First-principles data

m-ZrO2, As_O center, at the O site with 3 Zr neighbors (average distance 2.09 Å), spin moment 1 μB in the 0 charge state and 0 μB in the -1 charge state | HISS (remark: it has rearranged away from the named sites; one charge is never the lowest (negative U)) | total mass-weighted distortion ΔQ (0/-1) 2.20 amu^½ Å | maximum atomic displacement between charge states 0 and -1 0.16 Å
HfZrO4 [Pc], Rh on Hf's site, net spin 1 μB at charge -4 and 0 μB at charge -5, in a metastable form at charge -5 | r²SCAN (remark: it has rearranged away from the named sites; one charge is never the lowest (negative U)) | total mass-weighted distortion ΔQ (-4/-5) 3.51 amu^½ Å | maximum atomic displacement between charge states -4 and -5 0.24 Å
InGaZnO4 [P2/m, No. 10], Zn_Ga-Ga_Zn associate, cation-ordered cell, M = 1 μB at charge +1, M = 0 μB at charge 0, metastable structure in charge state 0 | r²SCAN (remark: one charge would lose its carrier to a band) | total mass-weighted distortion ΔQ (+1/0) 1.01 amu^½ Å | maximum atomic displacement between charge states +1 and 0 0.07 Å
periclase (MgO), Co_Mg center, N↑ − N↓ equivalent to 0 μB at q = +1 and 1 μB at q = 0, higher-lying local minimum at q = 0 | DD-r2SCAN (remark: the spin is unsure; a lower electronic state was found) | total mass-weighted distortion ΔQ (+1/0) 1.57 amu^½ Å | maximum atomic displacement between charge states +1 and 0 0.17 Å
cubic Y2O3, Ni_Y center, at the Y site with 6 O neighbors (average distance 2.28 Å), spin moment 1 μB in the 0 charge state and 2 μB in the -1 charge state | DD-r2SCAN | total mass-weighted distortion ΔQ (0/-1) 2.57 amu^½ Å | maximum atomic displacement between charge states 0 and -1 0.24 Å
diamond cubic Si [Fd-3m], Au on Si's site next to Sn on Si's site, net spin 2 μB at charge +1 and 1 μB at charge 0 | HISS (remark: the spin is unsure) | total mass-weighted distortion ΔQ (+1/0) 2.34 amu^½ Å | maximum atomic displacement between charge states +1 and 0 0.12 Å
ZrSiO4 [I41/amd], vacancy of Si, net spin 1 μB at charge -3 and 0 μB at charge -4 | DD-r2SCAN (remark: one charge is never the lowest (negative U)) | total mass-weighted distortion ΔQ (-3/-4) 3.24 amu^½ Å | maximum atomic displacement between charge states -3 and -4 0.23 Å
α-quartz SiO2 [P3221], P on Si's site next to P on Si's site, net spin 1 μB at charge -1 and 0 μB at charge -2, in a metastable form at charge -1 | HISS (remark: one charge is never the lowest (negative U)) | total mass-weighted distortion ΔQ (-1/-2) 9.29 amu^½ Å | maximum atomic displacement between charge states -1 and -2 0.95 Å
C [Fd-3m], Mg on C's site, net spin 3 μB at charge +1 and 2 μB at charge 0 | HISS | total mass-weighted distortion ΔQ (+1/0) 0.54 amu^½ Å | maximum atomic displacement between charge states +1 and 0 0.07 Å
wurtzite AlN [P6_3mc, No. 186], V_N-B_Al associate, N↑ − N↓ equivalent to 1 μB at q = -2 and 0 μB at q = -3, higher-lying local minimum at q = -2 | DD-r2SCAN (remark: it has rearranged away from the named sites; one charge is never the lowest (negative U); the same atoms are lower as another defect) | total mass-weighted distortion ΔQ (-2/-3) 1.89 amu^½ Å | maximum atomic displacement between charge states -2 and -3 0.26 Å
corundum (Al2O3), V_O-Ge_Al associate, spin-polarized, total moment 1 μB at charge state -2 and 0 μB at charge state -3 | HSE06 (remark: the same atoms are lower as another defect) | total mass-weighted distortion ΔQ (-2/-3) 2.34 amu^½ Å | maximum atomic displacement between charge states -2 and -3 0.19 Å
BN [F-43m], N on B's site, net spin 0 μB at charge +2 and 1 μB at charge +1 | HISS | total mass-weighted distortion ΔQ (+2/+1) 1.76 amu^½ Å | maximum atomic displacement between charge states +2 and +1 0.32 Å
antiferrodistortive SrTiO3, Os_Ti center, spin-polarized, total moment 2 μB at charge state 0 and 1 μB at charge state -1 | HISS (remark: depends on the cell's size; may include a distortion of the host itself) | total mass-weighted distortion ΔQ (0/-1) 1.74 amu^½ Å | maximum atomic displacement between charge states 0 and -1 0.08 Å
interstitial nitrogen near the interface between amorphous SiO2 and the underlying amorphous InGaZnO4, 1.8 Å into the amorphous InGaZnO4 from interface 2, bonded to 1 Ga + 2 O at charge +3, bonded to 1 In + 1 O + 1 Si + 1 Zn at charge -1 | HSE06 (remark: one site in one model; the glass itself may hold the carrier; not converged with the cell's size; this method missed its lab check; includes rebonding) | mass-weighted distortion ΔQ (+2/+1) 15.1 amu^½ Å
C on Hf's site near the interface of monoclinic HfO2(001) on amorphous SiO2, distance from interface 2 into m-HfO2: 0.4 Å, site bonded to 7 oxygen atoms | HSE06 (remark: one site in one model; includes a wider rearrangement of the stack; involves a charge at which the stack's own anions bond to each other; this method missed its lab check; includes rebonding) | mass-weighted distortion ΔQ (+2/0) 8.5 amu^½ Å
interstitial H near the interfaces of ZrO2 over SiO2 on Si(001), 1.4 Å into amorphous SiO2 from interface 2, the first SiO2/ZrO2 interface, bonded to 1 O at charge +1 and to 3 Zr at charge -1 | HSE06 (remark: one site in one model; its depth differs with its charge; this method missed its lab check; includes rebonding) | mass-weighted distortion ΔQ (+1/-1) 11.4 amu^½ Å
diamond-cubic Ge [Fd-3m, No. 227], S_Ge-C_Ge associate, spin-polarized, total moment 1 μB at charge state +1 and 0 μB at charge state 0 | DD-r2SCAN | total mass-weighted distortion ΔQ (+1/0) 1.33 amu^½ Å | maximum atomic displacement between charge states +1 and 0 0.06 Å
cubic Sc2O3 [Ia-3, No. 206], V_Sc center, at the Sc site with 6 O neighbors (average distance 2.12 Å), spin moment 1 μB in the 0 charge state and 0 μB in the -1 charge state | DD-r2SCAN (remark: one charge is never the lowest (negative U)) | total mass-weighted distortion ΔQ (0/-1) 2.17 amu^½ Å | maximum atomic displacement between charge states 0 and -1 0.12 Å
wurtzite ZnO, S_O center, spin-polarized, total moment 0 μB at charge state +2 and 1 μB at charge state +1 | HISS (remark: one charge is never the lowest (negative U)) | total mass-weighted distortion ΔQ (+2/+1) 9.38 amu^½ Å | maximum atomic displacement between charge states +2 and +1 1.12 Å
hexagonal La2O3 [P-3m1], Fe on La's site, net spin 5 μB at charge +4 and 4 μB at charge +3 | HSE06 (remark: the same atoms are lower as another defect; may be a broken-symmetry spin state) | total mass-weighted distortion ΔQ (+4/+3) 3.08 amu^½ Å | maximum atomic displacement between charge states +4 and +3 0.44 Å
V_O near an interface of Hf0.5Zr0.5O2/SiO2/Si(001), 2.7 Å into the amorphous Hf0.5Zr0.5O2 from interface 2, the first interface of SiO2 with Hf0.5Zr0.5O2, at a site bonded to 1 Hf + 2 Zr | HSE06 (remark: one site in one model; a metastable level; includes a wider rearrangement of the stack; not converged with the cell's size; a lower structure may be missing; this method missed its lab check; includes rebonding) | mass-weighted distortion ΔQ (+2/+1) 31.0 amu^½ Å
interstitial hydrogen near the interface between HfO2 and Si(001), 0.1 Å into the amorphous HfO2 from interface 2, the lower (001) face of Si against HfO2, bonded to 2 Si at charge +1, bonded to 1 Si at charge -1 | HSE06 (remark: one site in one model; a metastable level; its rebonding leaves an atom further out short of a bond; this method missed its lab check; includes rebonding) | mass-weighted distortion ΔQ (0/-1) 7.4 amu^½ Å
3C-GaP, Os_Ga center, spin-polarized, total moment 0 μB at charge state +1 and 1 μB at charge state 0 | DD-r2SCAN | total mass-weighted distortion ΔQ (+1/0) 2.03 amu^½ Å | maximum atomic displacement between charge states +1 and 0 0.12 Å
zinc-blende InP, W_In center, spin-polarized, total moment 2 μB at charge state +1 and 1 μB at charge state 0 | r²SCAN | total mass-weighted distortion ΔQ (+1/0) 1.30 amu^½ Å | maximum atomic displacement between charge states +1 and 0 0.04 Å